With MACE-MPA-0+D3(BJ) (machine-learned potential), we obtain for Bi1 Sb1 Se3 (R3m) a lowest zone-center optical phonon frequency (negative if imaginary) of 48.97 1/cm.
With PET-OMAD-S (machine-learned potential), we obtain for Au1 In5 Se8 (F-43m) a lowest zone-center optical phonon frequency (negative if imaginary) of -68.88 1/cm.
With DFT (PBEsol), we obtain for tantalum pentoxide (I4/mmm) a lowest zone-center optical phonon frequency (negative if imaginary) of -177.0 1/cm, an average ε_∞ of 4.199 and a directionally averaged long-wavelength refractive index of 2.049. As measured, Ta2O5 (phase not stated) has an electronic permittivity of 4.84 (refractive index squared) and a refractive index of 2.27 (at 488 nm).
Calculations on Fe1 Mn1 W2 (P4/mmm) with PET-OMat-S (machine-learned potential) yield a lowest zone-center optical phonon frequency (negative if imaginary) of 109.1 1/cm.
Calculations on B1 Nb4 O2 P1 (P-3m1) with SevenNet-l3i5 (machine-learned potential) yield a lowest zone-center optical phonon frequency (negative if imaginary) of 54.48 1/cm.
Calculations on a sheet of Ga2TeSe (+2% uniaxial strain in its plane, at right angles to a shortest lattice vector) with SevenNet-l3i5+D3(BJ) (machine-learned potential) yield a lowest zone-center optical phonon frequency (negative if imaginary) of 35.26 1/cm.
With PET-OMat-S (machine-learned potential), we obtain for CuPt-ordered InGaSb2 (R3m) a lowest zone-center optical phonon frequency (negative if imaginary) of 31.25 1/cm.
With MACE-MPA-0 (machine-learned potential), we obtain for N2 P2 Sn3 (Pm) a lowest zone-center optical phonon frequency (negative if imaginary) of -34.27 1/cm.